Simulation summary

| crystal | system | method | remark | lower bound on log10 of the ratio of the uptake rate on bare Si to that on Si3N4 at 500 °C | lower bound on log10 of the ratio of the uptake rate on bare Si to that on Si3N4 at 600 °C | upper-bound log10 relative uptake rate on clean, unpassivated Si with respect to Si3N4 at 500 °C | upper-bound log10 relative uptake rate on clean, unpassivated Si with respect to Si3N4 at 600 °C |
|---|---|---|---|---|---|---|---|
| bare Si(100), with buckled dimers (p(2×2)) versus amorphous Si3N4 with 4.3 NH2 and 4.3 NH per nm² | initial uptake of Si2H6 with no inhibitor, precursor at 10 Pa | transition-state theory on r2SCAN+rVV10 (no better than guessing on published processes) | this method missed its lab check on sticking probabilities; first steps on ideal surfaces, not a film's selectivity; one patch of a glass that a learned potential made; the limits are for a further step that takes 1 s or no time; the slab has a lower form; this approach missed its lab check on selectivity; uptake on Si3N4 may be too low | 6.8 | 5.2 | 8.1 | 7.1 |